DFT results

Compound & System & Method & Remark & Thermochemical threshold energy at 0 K [eV] \\
\hline
gas-phase dissociative ionization e⁻ + SiH2(OEt)2 → SiH2(OEt)⁺ + OEt + 2 e⁻ & - & ωB97M-V//ωB97X-D3(BJ) & not checked against measurements; a structure keeps a stray imaginary mode & 11.78 \\
reaction TeO3(g) + e⁻ → TeO2⁺(g) + O(g) + 2e⁻ & - & B2GP-PLYP-D3(BJ)//ωB97X-D3(BJ) & not checked against measurements & 12.61 \\
gas-phase dissociative ionization e⁻ + GePhCl3 → GePhCl2⁺ + Cl + 2 e⁻ & - & ωB97M-V//ωB97X-D3(BJ) & not checked against measurements & 11.19 \\
N(OH)(g) + e⁻ → N(g) + OH⁻(g) & - & PBE0-D3(BJ)//ωB97X-D3(BJ) & not checked against measurements & 1.69 \\
the gas-phase dissociative ionization e⁻ + GeH3(SH) → GeH2(SH) + H⁺ + 2 e⁻ & - & B2GP-PLYP-D3(BJ)//ωB97X-D3(BJ) & not checked against measurements & 16.95 \\
loss of I⁻ from SnFI3 on gas-phase electron attachment to leave neutral SnFI2 & - & ωB97M-V//ωB97X-D3(BJ) & not checked against measurements & -0.68 \\
gas-phase dissociative electron attachment e⁻ + triazole → C2H2N3⁻ (SMILES C1=NC=N[N]1) + H & parent molecule: 1,2,4-triazole & r2SCAN-D4//ωB97X-D3(BJ) & not checked against measurements & 1.29 \\
gas-phase dissociative ionization e⁻ + NHMe → NMe + H⁺ + 2 e⁻ & parent molecule: methylaminyl radical & B2GP-PLYP-D3(BJ)//ωB97X-D3(BJ) & not checked against measurements & 17.09 \\
gas-phase dissociative electron attachment e⁻ + LaCl2(OiPr) → LaCl2⁻ + OiPr & - & PBE0-D3(BJ)//ωB97X-D3(BJ) & not checked against measurements & 3.74 \\
the gas-phase dissociative electron attachment e⁻ + TaCl2(OEt) → TaCl(OEt) + Cl⁻ & - & CCSD(T)//ωB97X-D3(BJ) & not checked against measurements; a ground state's spin is unsure & 1.22 \\
gas-phase ion-pair formation e⁻ + Ru(CO)4(thf) → Ru(CO)4⁻ + THF⁺ + e⁻ & thf: tetrahydrofuran & B2GP-PLYP-D3(BJ)//ωB97X-D3(BJ) & not checked against measurements & 8.07 \\
gas-phase dissociative ionization e⁻ + TaCl4(OMe) → TaCl4 + OCH3⁺ (rearranged) + 2 e⁻ & - & r2SCAN-D4//ωB97X-D3(BJ) & not checked against measurements & 11.46 \\
gas-phase electron-impact dissociative ionization Ga(NH2)3 + e⁻ → NH2⁺ + Ga(NH2)2 + 2e⁻ & - & ωB97M-V//ωB97X-D3(BJ) & not checked against measurements & 14.93 \\
the gas-phase dissociative ionization e⁻ + GaH2Ph → GaH2⁺ + Ph + 2 e⁻ & - & r2SCAN-D4//ωB97X-D3(BJ) & not checked against measurements & 10.61 \\
the gas-phase dissociative electron attachment e⁻ + SiH2FI → SiH2F + I⁻ & - & PBE0-D3(BJ)//ωB97X-D3(BJ) & not checked against measurements & 0.29 \\
the gas-phase dissociative ionization e⁻ + MgH(OEt) → MgH⁺ + OEt + 2 e⁻ & - & ωB97M-V//ωB97X-D3(BJ) & not checked against measurements; a structure keeps a stray imaginary mode & 10.99 \\
loss of H⁻ from RhH(OAc)2 on gas-phase electron attachment to leave neutral Rh(OAc)2 & - & PBE0-D3(BJ)//ωB97X-D3(BJ) & not checked against measurements & 1.88 \\
the gas-phase dissociative electron attachment e⁻ + WFCl3 → WCl3⁻ + F & - & r2SCAN-D4//ωB97X-D3(BJ) & not checked against measurements & 3.52 \\
gas-phase dissociative ionization e⁻ + dmae → (CH3)2NCH2CH2⁺ (rearranged) + O + 2 e⁻ & parent molecule: 2-dimethylaminoethoxyl radical & CCSD(T)//ωB97X-D3(BJ) & not checked against measurements & 8.59 \\
gas-phase DEA channel Te(SH)2 + e⁻ → Te(SH)⁻ + SH & - & PBE0-D3(BJ)//ωB97X-D3(BJ) & not checked against measurements & 0.27 \\
H⁻ + CFClI⁺ ion-pair channel of gas-phase CHFClI under electron impact & - & PBE0-D3(BJ)//ωB97X-D3(BJ) & not checked against measurements & 11.22 \\
gas-phase dissociative ionization e⁻ + MoPhF5 → MoF5 + Ph⁺ + 2 e⁻ & - & ωB97M-V//ωB97X-D3(BJ) & not checked against measurements & 9.40 \\
neutral pyridine loss from gaseous TiF4(py) upon electron attachment to give TiF4⁻ & py: pyridine & B2GP-PLYP-D3(BJ)//ωB97X-D3(BJ) & not checked against measurements & -0.73 \\
ionizing collision of an electron with a free MgCl(OH) molecule producing Mg(OH) + Cl⁺ + 2e & - & B2GP-PLYP-D3(BJ)//ωB97X-D3(BJ) & not checked against measurements & 17.61 \\
gas-phase dissociative ionization e⁻ + SiMe3F → SiMe3 + F⁺ + 2 e⁻ & - & PBE0-D3(BJ)//ωB97X-D3(BJ) & not checked against measurements & 24.04 \\
gas-phase dissociative ionization e⁻ + RuCp(SiH3)(CO) → RuCp(SiH3) + CO⁺ + 2 e⁻ & - & PBE0-D3(BJ)//ωB97X-D3(BJ) & not checked against measurements & 16.95 \\
the gas-phase dissociative ionization e⁻ + GeI4 → GeI3 + I⁺ + 2 e⁻ & - & r2SCAN-D4//ωB97X-D3(BJ) & not checked against measurements & 12.55 \\
gas-phase dissociative electron attachment e⁻ + TaEtCl → TaCl + C2H5⁻ & - & r2SCAN-D4//ωB97X-D3(BJ) & not checked against measurements; a ground state's spin is unsure & 3.78 \\
gas-phase dissociative ionization e⁻ + SiH2(nBu) → SiH2⁺ + nBu + 2 e⁻ & - & CCSD(T)//ωB97X-D3(BJ) & not checked against measurements & 11.70 \\
dissociative electron capture by gaseous PF4 to give PF3⁻ and atomic fluorine & - & CCSD(T)//ωB97X-D3(BJ) & not checked against measurements & 2.77 \\
reaction C3F6(g) + e⁻ → CF2CFCF2⁺(g) + F(g) + 2e⁻ & parent molecule: hexafluoropropene & ωB97M-V//ωB97X-D3(BJ) & - & 12.78 \\
gas-phase dissociative electron attachment e⁻ + ZnMe(NC4H8) → Zn(NC4H8)⁻ + CH3 & ligand: pyrrolidino & r2SCAN-D4//ωB97X-D3(BJ) & not checked against measurements & 1.64 \\